Compound & Space group & System & Functional & Volume [Å³/atom] \\
\hline
Mg₃ZnS₄ (magnesium zinc sulfide) & Cmmm & - & r2SCAN & 17.2 \\
AuGeSb & P3m1 & - & r2SCAN & 21.9 \\
ScNbO₄ (scandium orthoniobate) & C2/m & - & PBEsol & 13.6 \\
PbSi₃CGe₃ & Pmm2 & biaxially strained by +1.2% in the (100) plane & r2SCAN & 20.7 \\